DFT results

a dielectric-dependent hybrid + spin-orbit coupling gives SrZr0.25Hf0.75O3/Sr0.5Pb0.5Hf0.25Ti0.75O3 on PbHf0.25Ti0.75O3(001) a VBM of SrZr₀.₂₅Hf₀.₇₅O₃ relative to Sr₀.₅Pb₀.₅Hf₀.₂₅Ti₀.₇₅O₃ of -1.42 eV, a calculated energy gap of SrZr₀.₂₅Hf₀.₇₅O₃ of 6.16 eV and a calculated energy gap of Sr₀.₅Pb₀.₅Hf₀.₂₅Ti₀.₇₅O₃ of 2.66 eV. a dielectric-dependent hybrid + spin-orbit coupling gives the LaInO₃/Ba₀.₅Sr₀.₅TiO₃ interface on NdScO₃(001) a VBM of LaInO₃ relative to Ba₀.₅Sr₀.₅TiO₃ of -0.178 eV, a calculated energy gap of LaInO₃ of 4.91 eV and a calculated energy gap of Ba₀.₅Sr₀.₅TiO₃ of 3.18 eV.